| Formula | Symmetry | System | Theory | Remark | Result |
|---|---|---|---|---|---|
| CaRuO4 | I41 | neutral Ca monovacancy (V_Ca), supercell of 24 atoms | HISS | doubtful | theoretical widest gap near the Fermi level 0.545 eV |
| ScSbSe2Te | - | neutral Te-on-Sb antisite (Te_Sb) (site 3 of 3) in a sheet, supercell of 30 atoms | r2SCAN+rVV10 | - | theoretical widest gap near the Fermi level 0.234 eV; theoretical gap between filled and empty levels 0.000 eV |